DFT results

transition-state theory on r2SCAN+rVV10 (no better than guessing on published processes) predicts that the initial uptake of bis(cyclopentadienyl)nickel with no inhibitor on hydrogen-terminated silicon (100) (2×1, one hydrogen per dimer atom) compared to amorphous SiO$_2$ with 4.1 OH groups per square nanometer (precursor gas at 10 Pa) (remark: this method missed its lab check on sticking probabilities; first steps on ideal surfaces, not a film's selectivity; one patch of a glass that a learned potential made; the slab has a lower form; this approach missed its lab check on selectivity) has a log10 of the ratio of the uptake rate on H-terminated Si to that on SiO$_2$ at 150 °C of -3.3, a log10 of the ratio of the uptake rate on H-terminated Si to that on SiO$_2$ at 250 °C of -2.8 and a log10 of the ratio of the uptake rate on H-terminated Si to that on SiO$_2$ at 350 °C of -2.5.